{"compound": "Ta5Co", "space_group": "P2/m", "method": "PBEsol+DMFT", "largest lasting magnetic moment of any d shell in the paramagnetic regime [μ_B]": 0.517, "instantaneous d-shell moment (maximum over sites) [μ_B]": 1.551, "quasiparticle mass enhancement 1/Z": 1.433}
{"compound": "S₂Se₂Te₃Zn₇", "space_group": "R3m, #160", "method": "Stillinger-Weber (force field)", "incompressibility [GPa]": 89}